Computed values

According to rev-vdW-DF2, W4S3Se5 [No. 156] (ε = +2.25% along [0001], all other strain components zero) has an effective mass of electrons of 0.44 m0.

At the DFT-PBE level, Ga3InN4 [No. 156] (-1.6% strain applied along the [0001] axis) shows an effective mass of electrons of 0.10 m0.

At the DFT (r2SCAN) level, Zr3HfO8 [No. 47] (lattice parameters set to HfTi3O8 values) (remark: doubtful) shows an effective mass of electrons of 0.72 m0.

At the DFT (r2SCAN) level, tetragonal barium peroxide [No. 139] shows an effective mass of electrons of 0.57 m0.